cubic Ni$_7$Li in No. 225 was studied in DFT (PBE), where its largest atomic moment equals 0.60 μB, its magnetisation equals 0.52 T, its size of the spin polarisation at Fermi level equals 69 % and its lead of parallel spins over the best other order equals 34 meV per magnetic atom.
hexagonal MoTi$_5$Zr$_3$ in No. 189 was studied in r2SCAN meta-GGA, where its largest atomic moment equals 0.90 μB, its magnetisation equals 0.01 T and its size of the spin polarisation at Fermi level equals 4 %.
RbCrO2 in R-3m was studied in r2SCAN meta-GGA, where its largest atomic moment equals 2.49 μB, its magnetisation equals 0.00 T and its lead of parallel spins over the best other order equals -1 meV per magnetic atom.
Within r2SCAN meta-GGA, Cs2KTiF6 in Fm-3m (remark: the magnetic order is undecided) is found to have a largest atomic moment of 0.70 μB, a magnetisation of 0.06 T and a lead of parallel spins over the best other order of 0.0 meV per magnetic atom.
tetragonal Fe$_2$K$_2$GeAs$_4$ in No. 132 was studied in r2SCAN meta-GGA, where its largest atomic moment equals 3.18 μB, its magnetisation equals 0.00 T and its lead of parallel spins over the best other order equals -392 meV per magnetic atom.
monoclinic MnCoF$_4$ in No. 12 was studied in r2SCAN+U, where its largest atomic moment equals 4.23 μB, its magnetisation equals 0.80 T and its lead of parallel spins over the best other order equals -15 meV per magnetic atom.
triclinic Fe$_4$BaO$_7$ in No. 1 was studied in r2SCAN+U, where its largest atomic moment equals 3.85 μB, its magnetisation equals 0.00 T and its lead of parallel spins over the best other order equals -212.9 meV per magnetic atom.
uvarovite garnet Cr$_2$Ca$_3$Si$_3$O$_{12}$ was studied in r2SCAN+U, where its largest atomic moment equals 2.46 μB, its magnetisation equals 0.00 T and its lead of parallel spins over the best other order equals -1 meV per magnetic atom.
Within r2SCAN meta-GGA, hexagonal Ni$_9$Fe$_3$Mn$_2$P$_7$ in No. 174 (remark: the magnetic order is undecided) is found to have a largest atomic moment of 3.89 μB, a magnetisation of 0.39 T and a size of the spin polarisation at Fermi level of 39 %.
RbCuMnF6 in P-1 was studied in r2SCAN meta-GGA (remark: the magnetic order is undecided), where its largest atomic moment equals 3.23 μB, its magnetisation equals 0.00 T and its lead of parallel spins over the best other order equals -18 meV per magnetic atom.
CsCrBr2Cl in Cc was studied in r2SCAN+U, where its largest atomic moment equals 3.50 μB, its magnetisation equals 0.00 T and its lead of parallel spins over the best other order equals -7 meV per magnetic atom.
triclinic Mn$_2$Pa$_3$ in No. 2 was studied in r2SCAN meta-GGA, where its largest atomic moment equals 2.81 μB, its magnetisation equals 0.15 T and its size of the spin polarisation at Fermi level equals 10 %.